Computed values

According to r2SCAN + SOC, holes in Cu2ZnSiSe3S (Cm) (remark: The undoped crystal's own electrons and holes change the coefficient by 10 μV/K or more up to 10¹⁸ per cm³ at 900 K, and the second set's often at heavier doping and lower temperature too. Those values hang on the gap, and on giving electrons and holes the same relaxation time. r2SCAN usually makes a gap too narrow. HSE06 gives these bands a gap of 1.75 eV) has a Seebeck coefficient at 300 K and a carrier concentration of 1e+18 cm⁻³ of 529 uV/K, a Seebeck coefficient at 300 K and a carrier concentration of 1e+19 cm⁻³ of 336 uV/K, a Seebeck coefficient at 300 K and a carrier concentration of 1e+20 cm⁻³ of 169 uV/K and a Seebeck coefficient at 300 K and a carrier concentration of 1e+21 cm⁻³ of 82 uV/K.
According to r2SCAN + SOC, electrons in InSbTe3 (P21/m) (remark: The undoped crystal's own electrons and holes change the coefficient by 10 μV/K or more up to 10²⁰ per cm³ at 300 K, up to 10²⁰ at 600 K and up to 10²⁰ at 900 K, and the second set's often at heavier doping and lower temperature too. Those values hang on the overlap, and on giving electrons and holes the same relaxation time. r2SCAN can close a real gap. HSE06 gives these bands no gap) has a Seebeck coefficient at 300 K and a carrier concentration of 1e+18 cm⁻³ of 0 uV/K, a Seebeck coefficient at 300 K and a carrier concentration of 1e+19 cm⁻³ of -5 uV/K, a Seebeck coefficient at 300 K and a carrier concentration of 1e+20 cm⁻³ of -52 uV/K and a Seebeck coefficient at 300 K and a carrier concentration of 1e+21 cm⁻³ of -30 uV/K.
According to HSE06 + SOC, holes in Bi2OF4 (C2/c) has a Seebeck coefficient at 300 K and a carrier concentration of 1e+18 cm⁻³ of 712 uV/K, a Seebeck coefficient at 300 K and a carrier concentration of 1e+19 cm⁻³ of 514 uV/K, a Seebeck coefficient at 300 K and a carrier concentration of 1e+20 cm⁻³ of 316 uV/K and a Seebeck coefficient at 300 K and a carrier concentration of 1e+21 cm⁻³ of 125 uV/K.
At the HSE06 + SOC level, negative charge carriers (e⁻) in Al2HfO5 (Cmcm, #63) shows a Seebeck coefficient at 300 K and a carrier concentration of 1e+18 cm⁻³ of -390 uV/K, a Seebeck coefficient at 300 K and a carrier concentration of 1e+19 cm⁻³ of -203 uV/K, a Seebeck coefficient at 300 K and a carrier concentration of 1e+20 cm⁻³ of -100 uV/K and a Seebeck coefficient at 300 K and a carrier concentration of 1e+21 cm⁻³ of -55 uV/K.
At the r2SCAN + SOC level, electrons in AgPSe (Pnma) (remark: The undoped crystal's own electrons and holes change the coefficient by 10 μV/K or more up to 10²⁰ per cm³ at 300 K, up to 10²¹ at 600 K and up to 10²¹ at 900 K, and the second set's often at heavier doping and lower temperature too. Those values hang on the overlap, and on giving electrons and holes the same relaxation time. r2SCAN can close a real gap. HSE06 gives these bands a gap of 0.02 eV) shows a Seebeck coefficient at 300 K and a carrier concentration of 1e+18 cm⁻³ of -33 uV/K, a Seebeck coefficient at 300 K and a carrier concentration of 1e+19 cm⁻³ of -34 uV/K, a Seebeck coefficient at 300 K and a carrier concentration of 1e+20 cm⁻³ of -40 uV/K and a Seebeck coefficient at 300 K and a carrier concentration of 1e+21 cm⁻³ of -32 uV/K.
At the HSE06 + SOC level, holes in SrCaMo2O8 (I-4m2) (remark: The holes are so heavy that they may hop rather than move in bands, which the calculation assumes) shows a Seebeck coefficient at 300 K and a carrier concentration of 1e+18 cm⁻³ of 805 uV/K, a Seebeck coefficient at 300 K and a carrier concentration of 1e+19 cm⁻³ of 607 uV/K, a Seebeck coefficient at 300 K and a carrier concentration of 1e+20 cm⁻³ of 409 uV/K and a Seebeck coefficient at 300 K and a carrier concentration of 1e+21 cm⁻³ of 216 uV/K.
At the r2SCAN + SOC level, holes in the valence band of Rb3CuO2 (P21/c, #14) (remark: The undoped crystal's own electrons and holes change the coefficient by 10 μV/K or more up to 10¹⁸ per cm³ at 900 K, and the second set's often at heavier doping and lower temperature too. Those values hang on the gap, and on giving electrons and holes the same relaxation time. r2SCAN usually makes a gap too narrow. HSE06 gives these bands a gap of 3.05 eV; The holes are so heavy that they may hop rather than move in bands, which the calculation assumes) shows a Seebeck coefficient at 300 K and a carrier concentration of 1e+18 cm⁻³ of 787 uV/K, a Seebeck coefficient at 300 K and a carrier concentration of 1e+19 cm⁻³ of 588 uV/K, a Seebeck coefficient at 300 K and a carrier concentration of 1e+20 cm⁻³ of 390 uV/K and a Seebeck coefficient at 300 K and a carrier concentration of 1e+21 cm⁻³ of 189 uV/K.
At the HSE06 + SOC level, negative charge carriers (e⁻) in KAlH4P4O14 (P-1, #2) shows a Seebeck coefficient at 300 K and a carrier concentration of 1e+18 cm⁻³ of -409 uV/K, a Seebeck coefficient at 300 K and a carrier concentration of 1e+19 cm⁻³ of -218 uV/K and a Seebeck coefficient at 300 K and a carrier concentration of 1e+20 cm⁻³ of -71 uV/K.
At the HSE06 + SOC level, electrons in NaCu2NbS4 (Ama2) shows a Seebeck coefficient at 300 K and a carrier concentration of 1e+18 cm⁻³ of -611 uV/K, a Seebeck coefficient at 300 K and a carrier concentration of 1e+19 cm⁻³ of -413 uV/K, a Seebeck coefficient at 300 K and a carrier concentration of 1e+20 cm⁻³ of -218 uV/K and a Seebeck coefficient at 300 K and a carrier concentration of 1e+21 cm⁻³ of -83 uV/K.
According to r2SCAN + SOC, holes in the valence band of bismuth orthophosphate (P21/m, #11) has a Seebeck coefficient at 300 K and a carrier concentration of 1e+18 cm⁻³ of 566 uV/K, a Seebeck coefficient at 300 K and a carrier concentration of 1e+19 cm⁻³ of 369 uV/K, a Seebeck coefficient at 300 K and a carrier concentration of 1e+20 cm⁻³ of 184 uV/K and a Seebeck coefficient at 300 K and a carrier concentration of 1e+21 cm⁻³ of 77 uV/K.
At the r2SCAN + SOC level, negative charge carriers (e⁻) in BaAu2SnSe3S (P1, #1) (remark: The undoped crystal's own electrons and holes change the coefficient by 10 μV/K or more up to 10¹⁸ per cm³ at 900 K, and the second set's often at heavier doping and lower temperature too. Those values hang on the gap, and on giving electrons and holes the same relaxation time. r2SCAN usually makes a gap too narrow. HSE06 gives these bands a gap of 1.29 eV) shows a Seebeck coefficient at 300 K and a carrier concentration of 1e+18 cm⁻³ of -409 uV/K, a Seebeck coefficient at 300 K and a carrier concentration of 1e+19 cm⁻³ of -225 uV/K, a Seebeck coefficient at 300 K and a carrier concentration of 1e+20 cm⁻³ of -98 uV/K and a Seebeck coefficient at 300 K and a carrier concentration of 1e+21 cm⁻³ of -55 uV/K.
At the HSE06 + SOC level, holes in the valence band of AgTeSe3 (C2/m, #12) shows a Seebeck coefficient at 300 K and a carrier concentration of 1e+18 cm⁻³ of 212 uV/K, a Seebeck coefficient at 300 K and a carrier concentration of 1e+19 cm⁻³ of 292 uV/K, a Seebeck coefficient at 300 K and a carrier concentration of 1e+20 cm⁻³ of 142 uV/K and a Seebeck coefficient at 300 K and a carrier concentration of 1e+21 cm⁻³ of 20 uV/K.
According to r2SCAN + SOC, electrons in Ba3In2(PO4)4 (P21/c) has a Seebeck coefficient at 300 K and a carrier concentration of 1e+18 cm⁻³ of -409 uV/K, a Seebeck coefficient at 300 K and a carrier concentration of 1e+19 cm⁻³ of -217 uV/K and a Seebeck coefficient at 300 K and a carrier concentration of 1e+20 cm⁻³ of -70 uV/K.
At the HSE06 + SOC level, electrons in KMnO4 (Pnma) (remark: The electrons are so heavy that they may hop rather than move in bands, which the calculation assumes) shows a Seebeck coefficient at 300 K and a carrier concentration of 1e+18 cm⁻³ of -766 uV/K, a Seebeck coefficient at 300 K and a carrier concentration of 1e+19 cm⁻³ of -567 uV/K, a Seebeck coefficient at 300 K and a carrier concentration of 1e+20 cm⁻³ of -370 uV/K and a Seebeck coefficient at 300 K and a carrier concentration of 1e+21 cm⁻³ of -177 uV/K.
According to HSE06 + SOC, negative charge carriers (e⁻) in chalcopyrite cadmium germanium diarsenide (I-42d, #122) has a Seebeck coefficient at 300 K and a carrier concentration of 1e+18 cm⁻³ of -120 uV/K and a Seebeck coefficient at 300 K and a carrier concentration of 1e+19 cm⁻³ of -37 uV/K.